Calculated properties

With PBEsol, we obtain for InGaAl3Sb5 (R3m) (-3% biaxial strain in the (0001) plane) (remark: doubtful: the gap is so narrow that the bands may be inverted) an electron effective mass of 0.05 m_e.

Calculations on GaBa2O3Br (#129) with MS1 yield an electron effective mass of 0.36 m_e.

With HSE06+D3, we obtain for C5H8NO3PSe (P21/c) (remark: doubtful) an electron effective mass of 8.43 m_e.

With HSE06, we obtain for Zr2La2O7 pyrochlore an electron effective mass of 0.86 m_e.

Calculations on Sn8TeS7 (#8) with LDA yield an electron effective mass of 0.29 m_e.

With HSE06+D3, we obtain for La2GeBr2 (#164) (sheared by +2.25% between the [1-100] and [11-20] axes) (remark: doubtful) an electron effective mass of 0.33 m_e.

With r2SCAN, we obtain for MgPb3Se4 (#166) (-1.5% uniaxial deformation along [1-100]) an electron effective mass of 0.24 m_e.

Calculations on AsOF (#9) ((100) biaxial strain, ε∥ = +3%, ε⊥ = 0) with rVV10 yield an electron effective mass of 0.77 m_e.

With PBEsol, we obtain for Pb3TeSeI2 (#8) an electron effective mass of 0.29 m_e.

With PBEsol, we obtain for MnBaSb2O8 (#12) (remark: doubtful) an electron effective mass of 1.10 m_e.

With PBEsol+D3(BJ), we obtain for β-NaFeO2-type ZnGeN2 (-1% uniaxial deformation along [001]) an electron effective mass of 0.18 m_e.

With PBEsol, we obtain for AgYSe2 (#12) (lattice fixed to that of YAgS2) an electron effective mass of 0.72 m_e.

With HSE06, we obtain for Ca2MgTe3 (Immm) (remark: doubtful) an electron effective mass of 0.35 m_e.

Calculations on LuCaNaH6 (#174) ((11-20) biaxial strain, ε∥ = +1.6%, ε⊥ = 0) with PBEsol+D3(BJ) yield an electron effective mass of 1.04 m_e.

With SCAN, we obtain for AlSc2YN4 (#12) ((010) biaxial strain, ε∥ = +2%, ε⊥ = 0) an electron effective mass of 0.34 m_e.

Calculations on C8H6Se2 (P21/c) (at 1 GPa) with GLLB-SC (remark: doubtful) yield an electron effective mass of 2.24 m_e.